Simulation summary

HSE06+D3 predicts that Bi2 O1 S2 in P4/nmm (+1% biaxial strain in the (001) plane) has a V/N of 21.8 Å3/atom.
r²SCAN+D3(BJ) predicts that Hf2 S1 Se5 Sn1 in P3m1 has a me* of 0.44 m_e.
MACE-MPA-0 (machine-learned potential) predicts that Hg3ZnS3Se in Pm has a θD from elastic constants of 173.2 K.
EV93 predicts that lanthanum indate (LaInO3) in P63/mmc has a calculated Eg (direct) of 2.870 eV.
HSE12s+SOC gives Pd1 Rh5 in P4/mmm an average DOS within approximately ±0.2 eV of the Fermi level of 0.944 states/eV per atom.
r2SCAN gives Mo1 Si2 Zr3 in Fmm2 a V/N of 17.8 Å3/atom.
MACE-MPA-0 (machine-learned potential) predicts that Ca1 N2 O8 Sn1 in C2/m (remark: doubtful: the cell is unstable against strain in DFT) has a bulk modulus B0 of 83 GPa.
SevenNet-0 (machine-learned potential) gives MgAgBi in P63mc (remark: without LO-TO splitting) a highest optical phonon frequency at Γ of 140 cm⁻¹.
LDA predicts that Pb4 S1 Se2 Te1 in P4/mmm (+1% biaxial strain in the (001) plane, other dimensions held) (remark: without LO-TO splitting) has a highest optical phonon frequency at Γ of 187 cm⁻¹.
r2SCAN gives Au3 Hf2 Zn1 in P4mm an average DOS within approximately ±0.2 eV of the Fermi level of 0.699 states/eV per atom, a directionally averaged bare plasma frequency of 3.817 eV, a ħω_p,ab of 4.019 eV, an unscreened plasma frequency along c of 3.379 eV, a bulk resistivity × MFP, directional mean of 13.66 10⁻¹⁶ Ω m² and a basal-plane ρλ of 12.19 10⁻¹⁶ Ω m².
r2SCAN gives Fe2 Ga1 Zr1 in Fm-3m a min. optical phonon freq. at Γ (imag. as negative) of 97.43 cm⁻¹.
MACE-MPA-0 (machine-learned potential) gives Zr2Se in P63/mmc (remark: without LO-TO splitting) a highest optical phonon frequency at Γ of 196 cm⁻¹.